crystal & space group & system & functional & remark & result \\
\hline
BeCo₂Ti & Fm3̄m & - & DFT-r2SCAN & doubtful & average DOS within approximately ±0.2 eV of the Fermi level 0.106 states/eV per atom \\
AuSbAsBr & R3m & - & DFT-PBEsol & - & average DOS within approximately ±0.2 eV of the Fermi level 0.628 states/eV per atom; mean Fermi speed 5.314 10⁵ m/s \\
silicon & Pm3̄m & pressure: 2.5 GPa & PW91 & - & average DOS within approximately ±0.2 eV of the Fermi level 0.424 states/eV per atom; mean Fermi speed 13.10 10⁵ m/s \\
NiCoLa₂ & R3m & - & DFT-PBE & - & average DOS within approximately ±0.2 eV of the Fermi level 1.225 states/eV per atom \\
iron(II) bromide & - & 2D sheet & WC & - & average DOS within approximately ±0.2 eV of the Fermi level 0.959 states/eV per atom; spin polarisation near the Fermi level -100 %; maximum atom-resolved spin moment 3.486 Bohr magnetons \\
ordered W₀.₅Mo₀.₅Si₂ & Cmmm & - & DFT-PBEsol & doubtful & average DOS within approximately ±0.2 eV of the Fermi level 0.088 states/eV per atom \\
Ni₂CoGe₆ & I4/mmm & constrained to the CoNi₂Si₆ lattice & DFT-PBE & - & average DOS within approximately ±0.2 eV of the Fermi level 0.222 states/eV per atom \\
Ru₂B₃ & P6₃/mmc & (101̄0) biaxial strain, ε = +2% & DFT-r2SCAN & - & average DOS within approximately ±0.2 eV of the Fermi level 0.212 states/eV per atom; strain-induced change in total energy 15.35 meV/atom; average of the two in-plane principal stresses (tension taken as positive) 12.70 GPa \\